DFT results

Task: estimate the DFT (r2SCAN) result for the (010) facet of cesium indium oxide Cs8In2O7 in P21/c, no. 14.
Answer: ionization potential (IP) 2.52 eV

Q: What does DFT (r2SCAN) give for the (001) surface of TlCu3Se2 in C2/m?
A: The ionization potential (IP) is 3.50 eV.

Q: What does r2SCAN+rVV10 give for the (10-1) facet of cesium silver zirconium telluride CsAgZrTe3 in P21/m, no. 11?
A: The ionization potential (IP) is 1.86 eV.

Task: estimate the DFT (r2SCAN) result for a wolframite-type indium vanadate(010) slab in P2/c, no. 13.
Answer: ionization potential (IP) 7.63 eV

Q: What does DFT (r2SCAN) give for a ZrCuSiAs-type LaZnAsO(102) slab in P4/nmm, no. 129?
A: The ionization potential (IP) is 3.74 eV.

Q: What does r2SCAN+rVV10 give for the (0001) facet of strontium bismuth telluride SrBi2Te4 in R-3m, no. 166?
A: The ionization potential (IP) is 5.88 eV.

Task: estimate the DFT (r2SCAN) result for a Ba3Si4P6(10-1) slab in P21/m, no. 11.
Answer: ionization potential (IP) 2.67 eV

Task: estimate the DFT (r2SCAN) result for the (112) facet of strontium copper oxide Sr4Cu2O7 in C2/m, no. 12.
Answer: ionization potential (IP) 4.45 eV

In experiments on PbTe (Fm-3m), the ionisation energy is 5 eV (photoemission threshold).
Task: estimate the DFT (r2SCAN) result for a rock-salt lead(II) telluride(100) slab.
Answer: ionization potential (IP) 4.81 eV

Q: What does r2SCAN+rVV10 give for the (01-12) surface of CaSiF6 in R-3?
A: The ionization potential (IP) is 9.51 eV.

Q: What does r2SCAN+U give for a CrThSbO6(10-12) slab in P-31c, no. 163?
A: The ionization potential (IP) is 5.30 eV.

Task: estimate the DFT (r2SCAN) result for the (001) surface of RaGd2O4 in Pnma (no spin).
Answer: ionization potential (IP) 4.39 eV